Calculated properties

With r2SCAN molecular dynamics, we obtain for a recoiling Si atom in SiGe (F-43m) (bonded to 4 Ge, 144-atom cell at 0 K, kicked along [1 1 0.17], 28° from pointing at a bonded neighbour, on a line that passes 0.5 Å from the Si atom 3.9 Å ahead, one trajectory after a recoil of 22.6 eV) a kinetic energy of the struck atom (at 415.27 fs) of 0.05 eV, a kinetic energy of the struck atom (at 622.54 fs) of 0.48 eV and a kinetic energy of the struck atom (at 931.57 fs) of 0.20 eV.
With r2SCAN molecular dynamics, we obtain for a recoiling Si atom in SiC (P63mc) (4H polytype, on one of the polytype's inequivalent sites, bonded to 4 C, 192-atom cell at 0 K, kicked along [0.83 -1 0.17 -0.06], 51° from pointing at a bonded neighbour, on a line that passes 0.6 Å from the C atom 3.6 Å ahead, one trajectory after a recoil of 51.4 eV) a kinetic energy of the struck atom (at 3.6 fs) of 46.87 eV, a kinetic energy of the struck atom (at 4.82 fs) of 44.46 eV, a kinetic energy of the struck atom (at 7.34 fs) of 39.89 eV, a kinetic energy of the struck atom (at 11.4 fs) of 28.51 eV, a kinetic energy of the struck atom (at 16.18 fs) of 8.89 eV and a kinetic energy of the struck atom (at 24.53 fs) of 1.32 eV.
Calculations on the O recoil in SiO$_2$ (α-quartz structure, bonded to 2 Si, 180-atom cell at 0 K, kicked along [-0.02 0.02 0.01 -1], 43° from pointing at a bonded neighbour, on a line that passes 1.1 Å from the Si atom 1.2 Å ahead, one trajectory after a recoil of 22.6 eV) with r2SCAN molecular dynamics yield a kinetic energy of the struck atom (at 2.73 fs) of 19.50 eV, a kinetic energy of the struck atom (at 4.1 fs) of 16.66 eV, a kinetic energy of the struck atom (at 5.55 fs) of 15.00 eV, a kinetic energy of the struck atom (at 8.76 fs) of 13.72 eV, a kinetic energy of the struck atom (at 12.19 fs) of 10.92 eV and a kinetic energy of the struck atom (at 19.08 fs) of 6.80 eV.
With r2SCAN molecular dynamics, we obtain for the O recoil in HfO$_2$ (monoclinic baddeleyite structure, axes a < b < c, β = 99°, bonded to 3 Hf, 192-atom cell at 0 K, kicked about 3° off the line of one of its bonds, towards that neighbour, 3° from pointing at a bonded neighbour, 68° from the c axis, on a line that passes 0.1 Å from the Hf atom 2.0 Å ahead, one trajectory after a recoil of 35.7 eV) (remark: the pseudopotentials are a few % off in the closest collision) a kinetic energy of the struck atom (at 27.55 fs) of 4.23 eV, a kinetic energy of the struck atom (at 42.14 fs) of 1.45 eV, a kinetic energy of the struck atom (at 62.55 fs) of 0.26 eV, a kinetic energy of the struck atom (at 94.24 fs) of 1.36 eV, a kinetic energy of the struck atom (at 139.67 fs) of 0.21 eV and a kinetic energy of the struck atom (at 210.29 fs) of 0.01 eV.
With r2SCAN molecular dynamics, we obtain for the Si recoil in Si$_3$N$_4$ (β-Si3N4 structure, bonded to 4 N, 182-atom cell at 0 K, kicked along [-0.23 -0.31 0.54 1], 41° from pointing at a bonded neighbour, on a line that passes 0.8 Å from the N atom 3.8 Å ahead, one trajectory after a recoil of 56.3 eV) a kinetic energy of the struck atom (at 36.22 fs) of 1.71 eV, a kinetic energy of the struck atom (at 56.3 fs) of 0.70 eV, a kinetic energy of the struck atom (at 83.27 fs) of 1.04 eV, a kinetic energy of the struck atom (at 124.15 fs) of 0.51 eV, a kinetic energy of the struck atom (at 184.66 fs) of 1.01 eV and a kinetic energy of the struck atom (at 277.88 fs) of 0.15 eV.
Calculations on the O recoil in Al$_2$O$_3$ (corundum structure, bonded to 4 Al, 190-atom cell at 0 K, kicked along [-0.57 1 -0.43 -0.25], 48° from pointing at a bonded neighbour, on a line that passes 1.1 Å from the O atom 4.5 Å ahead, one trajectory after a recoil of 32.6 eV) with r2SCAN molecular dynamics yield a kinetic energy of the struck atom (at 2.84 fs) of 29.64 eV, a kinetic energy of the struck atom (at 3.99 fs) of 27.04 eV, a kinetic energy of the struck atom (at 5.77 fs) of 22.16 eV, a kinetic energy of the struck atom (at 8.39 fs) of 15.42 eV, a kinetic energy of the struck atom (at 12.33 fs) of 11.25 eV and a kinetic energy of the struck atom (at 19.06 fs) of 9.02 eV.